non-crystalline InGaZnO₄, O atom (bonded to 3 In; 3.43 Å from the defect) at interstitial H (charge -1; as a hydroxyl; nearest metals Ga at 2.5 Å, In at 2.7 Å, In at 2.9 Å, In at 2.9 Å and Zn at 3.0 Å) by HSE06 on r2SCAN geometries (remark: such values missed their lab check; a learned potential made the glass; it may ionize in a larger cell; metals trap two of the electrons, and in HSE06 such forms are almost never as stable as charge +1; includes a lasting rearrangement of the glass) -> quadrupole coupling C_Q of ¹⁷O 5.09 MHz
Hf2Si (space group I4/mcm), Si vacancy by PBEsol + transition-state theory with r2SCAN vibrations (remark: the same calculation in r2SCAN missed its lab check on diffusion in compounds) -> log10 of the defect's own diffusion coefficient in cm²/s at 300 °C (along c) -15.8
am-SiO₂ with a surface OH concentration of 4.1 per nm², C atom (in C3H10N, which has no bond to the surface; bonded to 2 H, N and C) of reacted HNEtMe (turned into C3H10N (with H from the slab, with no bond to the surface)), coverage 0.69 per nm² by r2SCAN ΔSCF on r2SCAN+rVV10 geometries (remark: not checked against measurements; one small patch, and a learned potential made the glass; the surface is metastable, as it has a lower form; other products may be lower) -> core-level C 1s binding-energy shift (relative to C bonded to 2 H, N and C in gaseous HNEtMe) 0.76 eV, initial-state part of the C 1s shift (relative to C bonded to 2 H, N and C in gaseous HNEtMe) 1.49 eV, final-state (screening) part of the C 1s shift (relative to C bonded to 2 H, N and C in gaseous HNEtMe) -0.73 eV
Ge, substitutional Rh, at the measured lattice, charge +1 by r²SCAN -> Bader charge of Ge (mean over 4 atoms 2.4 Å from the defect's centre) 0.12 e, Bader charge of Ge (mean over 3 atoms 3.9 Å from the defect's centre) -0.01 e, Bader charge of Ge (mean over 8 atoms 4.0 Å from the defect's centre) 0.00 e